Formula & Symmetry & System & Theory & Result & experiment \\
\hline
Zn7InCrSn3ON11 & Pmn21 & gap: G0W0, wavelength: 193, period: 100, width: 30, height: 150 & Meep, on r²SCAN with the gap of G0W0@r²SCAN & wire-grid polarisation extinction ratio for 193 nm light 57.8 dB; wire-grid transmittance T at λ = 193 nm 28 % & - \\
trigonal Hf11C8Cl6 & P3m1 & - & DFT-r2SCAN & intermediate-to-maximum principal plasma frequency ratio 1; fraction of incident solar radiation absorbed by a flat surface 56 %; luminous transmittance in daylight (200 nm film) 1 %; plasmonic figure of merit −ε′/ε″ at 555 nm 0.00; 555 nm reflectivity 18 %; ΔR between polarizations at 555 nm 6 points & - \\
emplectite BiCuS2 & - & - & r²SCAN+rVV10 & shear modulus 27 GPa; modulus of elasticity 70 GPa & - \\
Ca2GeSe3 & P-3m1 & (0001) surface & r²SCAN+rVV10 & E_vac − E_VBM 5.3 eV & - \\
monoclinic V3B8 & C2/m & (11-2) slab & DFT-r2SCAN & surface formation energy 2.4 J/m² & - \\
monoclinic LuS2 & P2_1/c & - & DFT-HSE06 & calculated minimum direct energy gap 2.24 eV & - \\
HP-bismuth sesquioxide & P31c & - & DFT-r2SCAN & heat of formation -1.2 eV atom⁻¹ & Bi2O3 (P21/c): formation enthalpy -573.9 kJ/mol \\
CaY3CO3 & Pm-3m & - & DFT-r2SCAN & transparency bandwidth above the lowest plasmon energy 0.00 eV; width of the hyperbolic energy window 0.00 eV; C* 5; lightness L* 51; CIELAB red–green component -5; CIELAB b* 2 & - \\
orthorhombic Ta2MoZnGa & Cmmm & - & r²SCAN+rVV10 & mass density 12.54 g cm⁻³; E_hull (compound itself excluded from the hull) 132 meV/atom; energy of cohesion 5.57 eV atom⁻¹; density of states at the Fermi energy 0.33 per eV per atom & - \\
orthorhombic Re2IrB6 & Cmcm & - & DFT-r2SCAN & cell volume per atom 9 A^3/atom & - \\
hexagonal Zr2BeAl3 & P6_3/mmc & - & DFT-r2SCAN & magnetization M 0.0 μB per atom & - \\
rhombohedral SrHfZr2N4 & R3m & - & the bands' velocities (r²SCAN, with PBEsol's spin-orbit correction) & plasma frequency (r2SCAN, with any SOC correction) 4.67 eV & - \\
orthorhombic SrLaAl3O7 & Cmm2 & - & DFT-r2SCAN & calculated band gap E_g 5.1 eV & - \\
VSbO4 & I41md & - & r²SCAN+U & largest atom-resolved magnetic moment 1.53 Bohr magnetons; saturation magnetization 0.35 T; ferromagnetic stabilization energy relative to the lowest competing magnetic order 2 meV per magnetic atom & - \\
orthorhombic Al4O2(BO4)(BO3) & Cmc2_1 & - & DFT-HSE06 & calculated minimum direct energy gap 6.80 eV; mass density 3.05 g cm⁻³; E_hull (compound itself excluded from the hull) 56 meV/atom & - \\
TlBiTe2 & R3m & temperature: 300, bands: hse06, carriers: holes, doping: 19 & r²SCAN's bands fitted to HSE06's (with spin-orbit coupling) & SOC-included HSE06 gap of the input bands 0.26 eV & - \\